Crystal; Symmetry; System; Theory; Result; measured
monoclinic Cu2SiSe3; Cc; -; MS1; calculated minimum vertical band gap 0.680 eV; -
triclinic SnSbF5; P1; on the lattice of GeSbF5; HSEsol; calculated minimum vertical band gap 5.068 eV; -
triclinic ScPS4; P-1; -0.75% biaxial strain in the (001) plane; HSE06+D3(BJ); calculated minimum vertical band gap 2.916 eV; -
CaIn2Te4; I422; -3% biaxial strain in the (001) plane; HSEsol; calculated minimum vertical band gap 1.562 eV; -
Ge2Sn2Se3Te; P4mm; -; B1WC; calculated minimum vertical band gap 0.774 eV; -
tetragonal MgC2; P4_2/mnm; -; MS2; calculated minimum vertical band gap 3.077 eV; -
Rb5AgO2Se; P4/mmm; -; evGW@r2SCAN; calculated minimum vertical band gap 3.438 eV; -
rhombohedral LiCa2AgCl6; R3; +2% biaxial strain in the (0001) plane, other dimensions held; r2SCANh; calculated minimum vertical band gap 5.060 eV; -
MgCdSe2; Amm2; +0.5% biaxial strain in the (100) plane; DD-r2SCANH; "calculated minimum vertical band gap 2.892 eV; median energy of optical transitions 7.167 eV"; -
monoclinic CdBH5; C2/c; -1.5% biaxial strain in the (001) plane, other dimensions held; DD-PBE0; calculated minimum vertical band gap 4.332 eV; -
trigonal In2Al4As5Sb; P3m1; -; DFT-HSE06; "calculated minimum vertical band gap 1.145 eV; hole conductivity effective mass (directional harmonic mean) 0.262 m0"; -
orthorhombic CdTeMoO6; P2_12_12; on the lattice of CoTeMoO6; GW (G0W0 from r2SCAN); calculated minimum vertical band gap 4.564 eV; unstrained CdTeMoO6 (tetragonal, P-421m): band gap = 3.59 eV
tetragonal Rb2CdGeTe4; I-42m; on the lattice of Cs2CdGeTe4; GW (G0W0 from PBEsol); calculated minimum vertical band gap 2.122 eV; -
trigonal InGa5AsSb5; P3m1; -; PBEsol0; calculated minimum vertical band gap 1.137 eV; -
orthorhombic Cs2PdO2; Immm; on the lattice of Rb2PdO2; DFT-r2SCAN; calculated minimum vertical band gap 1.577 eV; -